First-principles data

isolated Cl adatom on the bare AlN(101̄0) surface
functional: DFT-PBEsol
remark: the same calculation in r2SCAN+rVV10 missed its lab check on barriers
surface migration energy by the hopping mechanism, second easiest direction: 1.505 eV

substitutional nitrogen impurity (N_O) in an amorphous oxide of In and Zn in the atomic ratio 5:1, charge -1, as a nitride ion, with N bonded to Zn at 2.02 Å, In at 2.16 Å, In at 2.25 Å, In at 2.25 Å, In at 2.60 Å
functional: DFT-r2SCAN
remark: a learned potential made the glass
harmonic frequency of the defect's highest localized mode with the host clamped: 546 cm^-1
QTAIM charge of that N atom: -1.58 e

a-In–Ga–Zn–O with cation ratio In:Ga:Zn = 3:1:1, O atom (bonded to 4 In; 3.75 Å from the defect) at an O vacancy holding one H (charge -1; as H on metal; the missing O was bonded to 3 In; nearest metals In at 1.8 Å, In at 2.0 Å, In at 2.5 Å, Zn at 2.6 Å and In at 3.6 Å)
functional: DFT-r2SCAN
remark: not checked against measurements; a learned potential made the glass; metals trap two of the electrons, and in HSE06 such forms are almost never as stable as charge +1; without the cell's charged background, about 0.2 eV higher per unit of positive charge; with the core hole its sign may differ
initial-state O 1s core-level binding energy shift relative to the O average in the defect-free film: -0.22 eV
initial-state contribution to the O 1s binding energy shift, referenced to the same atom with no defect present: -0.22 eV

F⁻ formation from gaseous PFCl by electron-induced ion-pair dissociation, leaving PCl⁺
functional: CCSD(T)//ωB97X-D3(BJ)
remark: not checked against measurements
thermochemical threshold at 0 K: 10.62 eV

ligand-exchange pathway from NbCl₅ + SiH₂Cl₂ to NbHCl₄ + SiHCl₃ in the gas phase
functional: ωB97X-D3(BJ)
molar reaction entropy Δ_rS at T = 298 K and p = 1 bar: 9.3 J/(mol K)
ΔZPE_rxn: 0.1 kJ mol⁻¹

reaction [ZrF₄(H₂O)₄] + F⁻ ⇌ [ZrF₅(H₂O)]⁻ + 3 H₂O in aqueous solution
functional: r²SCAN-D4/SMD//B3LYP-D4 with 12 explicit outer waters
remark: the same calculation in ωB97M-V/SMD missed its lab check; the method's mean absolute error on like measurements is 1.9 log units
log10 of the association constant at 25 °C: 3.2

bare TiN(100), trichloro(propyl)silane adsorbed, 1.16 nm² cell
functional: optB88-vdW//r²SCAN+rVV10
remark: not checked against measurements
adsorption energy for molecular (undissociated) adsorption, negative if favourable: -1.82 eV

SiO₂/4H-SiC(112̄0) structure after nitridation, C atom (bonded to 3 Si at 1.78 to 1.79 Å; 0.0 Å from the defect's centre; 0.7 Å into the 4H-SiC from the interface) at a C dangling bond (backed by three Si) (charge -1; 0.7 Å into the 4H-SiC from the interface) in a stack
functional: DFT-HSE06
remark: one small model of the interface
IAO atomic charge of carbon in the electronic ground state: -1.25 e